Simulation summary

r2SCAN with spin-orbit coupling predicts that Hg2GeTe4 (I-4, tetragonal) has a share of Rashba's pattern in the conduction edge's spins in r2SCAN of 0.00 %, a share of the conduction edge's spins on one axis in r2SCAN of 50 %, an overall share of the conduction edge's spins on one axis in r2SCAN of 50 % and a valley splitting of the valence edge in r2SCAN of 0.000 meV.
r2SCAN with spin-orbit coupling predicts that Ti12GeW2O32 (C2, monoclinic) has a share of Rashba's pattern in the conduction edge's spins in r2SCAN of 35 %, a share of the conduction edge's spins on one axis in r2SCAN of 70 %, an overall share of the conduction edge's spins on one axis in r2SCAN of 69 % and a valley splitting of the valence edge in r2SCAN of 0.000 meV.
r2SCAN with spin-orbit coupling gives ZnTcO3F3 (Pmn21, orthorhombic) a share of Rashba's pattern in the conduction edge's spins in r2SCAN of 99 %, a share of the conduction edge's spins on one axis in r2SCAN of 61 %, an overall share of the conduction edge's spins on one axis in r2SCAN of 52 % and a valley splitting of the valence edge in r2SCAN of 0.000 meV.
r2SCAN with spin-orbit coupling predicts that AgAu6Sc7O14 (R-3, rhombohedral) has a share of Rashba's pattern in the conduction edge's spins in r2SCAN of 0.00 % and a valley splitting of the valence edge in r2SCAN of 0.000 meV.